DFT results

Crystal & Case & Method & Remark & s contribution to the local spin moment in the PAW sphere [electrons] & p component of the local spin magnetization in the PAW sphere [electrons] \\
\hline
a-InGaZnO$_{4}$ model prepared by cooling at 270 K/ps & O atom (neighbours Ga at 1.82 Å (which has 4 O), In at 2.11 Å (5 O), In at 2.12 Å (4 O); 2.46 Å from the defect) at an O vacancy with one H 3.0 Å away (charge 0; as H on metal; the missing O was bonded to 1 In, 1 Ga and 1 Zn; the metals nearest to the vacant site are Zn at 1.7 Å, In at 2.1 Å, Ga at 2.5 Å, Zn at 3.2 Å and Zn at 3.5 Å) & LAK on r2SCAN geometries & a learned potential made the glass; this form is never the stable one in HSE06 & 0.004 & 0.057 \\